revTPSS gives AlB2-type MnB₂ a N(E) within ~0.4 eV of EF of 0.219 states/eV per atom and a highest spin magnetic moment among all atomic sites of 2.472 Bohr magnetons. As measured, MnB2 (P6/mmm) has an ordered moment of 2.6 μB (for Mn, 77 K).
PBE predicts that Pd₄Sb₄TeSe₃ [#146] has a N(E) within ~0.4 eV of EF of 0.423 states/eV per atom.
PBE+D4 gives an atomically thin sheet of Bi₃SbTe₆ [#8] (2 layers thick) an electron effective mass m* of 0.09 m_e.
MACE-MPA-0 (machine-learned potential) predicts that the (001) Ni₃Sn₄ surface [#12] (5.1-Å-thick slab) has a surface energy σ of 0.80 J/m².
PBEsol predicts that a sheet of HfZrN2Cl2 [R3m] (2 layers) (remark: doubtful) has an ionisation energy of 6.64 eV.
r²SCAN+D3(BJ) predicts that a neutral molybdenum vacancy in NbMoS₂Se₂ [#187] (supercell size: 24 atoms) has a N(E) within ~0.4 eV of EF of 0.665 states/eV per atom.
WC gives the (010) aragonite-type PbCO₃ surface (5.2-Å-thick slab) an ionisation energy of 6.42 eV.
PBE gives the (100) t-ZrO₂ surface (14.3-Å-thick slab) (remark: doubtful: the cells may differ in a second way, such as a distortion that only some of them made, so their differences needn't come from the stated change) a CBM depth below vacuum of 2.41 eV. Experimentally, ZrO2 (phase not stated) has an electron affinity of 2.5 eV.